r²SCAN+rVV10 predicts that the cubic InP(100)/cubic CdS(100) heterojunction, coincidence cell 2 (remark: this method missed its lab check) has a conduction band offset (InP relative to CdS) of 0.05 eV. Experimentally, the interface of CdS with InP has a conduction band offset of 0.56 eV (in size, p-InP on N-CdS, C-V intercept).
r2SCAN meta-GGA predicts that a Co3Zr gate electrode on a-HfSiO4 (remark: a learned potential made the glass) has a work function of the separated electrode of 3.417 eV and a work of separation with slabs frozen at the interface geometry of 2.006 J/m².
r²SCAN+rVV10 predicts that a hexagonal Ti3Al(10-10)/cubic CrN(100) junction (remark: this method failed a lab check: work of separation) has a separation work of 3.92 J/m².
r²SCAN+rVV10 with HSE06 band edges predicts that the cubic ScPtSb(110)/cubic K2S(111) heterojunction has a valence band offset (ScPtSb relative to K2S) of 2.13 eV and a conduction band offset (ScPtSb relative to K2S) of -0.45 eV.
r²SCAN+rVV10 predicts that RuAl(110) bonded to Al2O3(100) (β-gallia type) (remark: this method failed a lab check: a work of adhesion's change between two substrates) has an ideal work of separation (W_sep) of 0.64 J/m², a metal–substrate work of adhesion Wa (not exceeding 2σ_metal) of 0.64 J/m² and a wetting angle of 140 °.
r²SCAN with HSE06 band edges gives the Pd3P/AlN(000-1) metal-semiconductor junction (remark: this method failed its lab check) a Schottky barrier Φn of 3.27 eV and a Schottky barrier Φp of 2.34 eV.
r²SCAN+rVV10 predicts that the cubic AlAs(110)/tetragonal Ga2AsP(112) [zincblende (110)] heterojunction, coincidence cell 2 (remark: not checked against measurements) has a valence band offset (AlAs relative to Ga2AsP) of -0.31 eV and a conduction band offset (AlAs relative to Ga2AsP) of -0.03 eV.
dielectric-dependent PBE0 gives a-B0.8Al0.2O1.5 on a Si substrate (remark: a learned potential made the glass; this method failed its lab check) a theoretical band gap of the dielectric of 9.316 eV.
r²SCAN+rVV10 gives Ti(0001) bonded to rhombohedral trifluoride-structured AlF3(01−12) a separation between the metal and substrate slabs of 1.33 angstrom.
r2SCAN meta-GGA gives substitutional B on the Si site at the C49-TiSi2(021)/Si(110) interface (0.6×10¹⁴ per cm²) (remark: the contact is strongly strained; the reference site may not be converged; an idealized interface; this method failed its lab check) a segregation energy relative to bulk silicon of -0.79 eV and an E_interface − E_bulk(C49-TiSi2) of the dopant of -0.40 eV.
r²SCAN+rVV10 gives a cubic SiGe(110)/tetragonal SrZnF4(001) junction a separation work of 1.01 J/m², a minimum distance across the interface d_min of 1.69 angstrom and an interfacial dipole of 0.99 eV.
r²SCAN+rVV10 gives P-3m1 BaMg2Bi2(10-11) on I-42m Zr3GeO8(103) a separation work of 1.71 J/m², a minimum distance across the interface d_min of 1.95 angstrom and an interfacial dipole of -1.38 eV.
HSE06 + spin-orbit coupling predicts that CdS0.9375Se0.0625/In0.25Al0.75As on MgS0.8125Te0.1875(110) has a valence band offset (CdS0.9375Se0.0625 relative to In0.25Al0.75As) of -1.107 eV, a theoretical bandgap of CdS0.9375Se0.0625 of 2.024 eV and a theoretical bandgap of In0.25Al0.75As of 1.936 eV.
r²SCAN+rVV10 predicts that a monoclinic HfSe3(10-1)/monoclinic ScAl3N4(010) [wurtzite (11-20)] junction has a separation work of 0.78 J/m², a minimum distance across the interface d_min of 2.07 angstrom and an interfacial dipole of 1.25 eV.
r²SCAN+rVV10 predicts that a cubic TmIn3(110)/cubic Gd2O3(110) junction (remark: this method failed a lab check: work of separation) has a separation work of 1.36 J/m².
r²SCAN+rVV10 with HSE06 band edges gives the tetragonal HgCdTe2(001) [zincblende (100)]/cubic CdTe(100) heterojunction (remark: not checked against measurements) a valence band offset (HgCdTe2 relative to CdTe) of 0.21 eV and a conduction band offset (HgCdTe2 relative to CdTe) of -0.65 eV.
HSE06 hybrid DFT predicts that Cl in an interstitial site at the interface between MoSi2(110) and the Si(001) substrate (1.12×10¹⁴ per cm²) (remark: another sort of site lies lower; an idealized interface; the same calculation in r2SCAN failed its lab check) has an electron Schottky barrier height of 0.90 eV and a SBH for holes of 0.25 eV.
r2SCAN meta-GGA gives the Ti2AlN/GaAs(001) metal-semiconductor junction an interfacial energy σ of -0.36 J/m².
r2SCAN meta-GGA gives Se-doped MoSi2(110)/Si(001) interface (Se on Si site) (1.12×10¹⁴ per cm²) (remark: an idealized interface; this method failed its lab check) a ΔE vs. main interface site (Si site, Si interior) of 2.14 eV, a relative energy (Si site in the 7th atomic layer of Si vs. main interface site) of 1.98 eV, a ΔE (substituting for Si in Si atomic layer 3, relative to the main interface site) of 0.00 eV, an energy of the substitutional solute in the first atomic layer on the Si side, relative to the primary interface site of 0.46 eV and a site energy when replacing silicon in the interior of MoSi2, with the main interface site taken as zero of 2.79 eV.
r²SCAN+rVV10 with HSE06 band edges gives 1L-WSe2 supported on TaN(100) (remark: this method failed a lab check: a barrier's change between two contacts, against spectra) a Schottky barrier Φn of 0.429 eV and a Schottky barrier Φp of 1.321 eV.
r2SCAN meta-GGA gives TiAl3 on H-terminated diamond(110) an interfacial energy σ of 0.84 J/m².
r²SCAN+rVV10 gives a tetragonal FePt(100)/monoclinic Sc2Si2O7(110) junction (remark: this method failed a lab check: work of separation) a separation work of 1.15 J/m².
r²SCAN+rVV10 with HSE06 band edges predicts that the rhombohedral Te4O9(0001)/trigonal SrMg2N2(0001) heterojunction has a valence band offset (Te4O9 relative to SrMg2N2) of -2.32 eV and a conduction band offset (Te4O9 relative to SrMg2N2) of -1.65 eV.
r²SCAN+rVV10 gives Pnma GaO2H(100) on P42/mnm SnO2(110) a separation work of 1.01 J/m², a minimum distance across the interface d_min of 1.00 angstrom and an interfacial dipole of -0.29 eV.